crystal & case & theory & remark & energy measured from the phase-separated perovskites 0.5 SrTiO$_{3}$ + 0.5 CaTiO$_{3}$ [meV per formula unit] \\
\hline
(111)-oriented SrTiO$_{3}$/CaTiO$_{3}$ perovskite superlattice & alternating 1 and 1 cation planes, zero stress & r2SCAN+rVV10 & not checked against measurements & 73.2 \\